B_C at the Si core of the 90° Shockley partial dislocation in SiC (F$\bar{4}$3m) (Burgers vector 1/6⟨112⟩, line along ⟨110⟩, glide plane (111), core structure: glide set, with the double-period reconstruction, one defect per 12.3 Å of line) was studied in r2SCAN meta-GGA (remark: this method missed its lab check in Si), where its binding energy to the dislocation (positive if they attract, Fermi level 0.52 eV above the valence band) equals 2.22 eV and its binding energy to the dislocation (positive if they attract, Fermi level 1.72 eV above the valence band) equals 1.02 eV.